Computed values

1. W$_4$Ta$_2$C$_3$N$_3$ in P3m1: DFT-HSE06 min. optical phonon freq. at Γ (imag. as negative) 72.66 1/cm
2. MgSrS$_2$O$_8$ in R$\bar{3}$: DFT-r2SCAN elastic modulus C$_{33}$ 85.98 GPa, elastic modulus C$_{44}$ 46.82 GPa, ν$_H$ 0.231, aggregate compressional wave velocity V$_P$ 5.830 km s⁻¹, transverse acoustic velocity v$_T$ in polycrystalline form 3.449 km s⁻¹, Debye characteristic temperature from elastic data 501.2 K
3. WTa$_3$ in Immm: HSE12s+SOC computed bandgap 0.00 eV
4. ZrHfSbP in P$\bar{6}$m2: DFT-r2SCAN formation energy per atom -1.20 eV per atom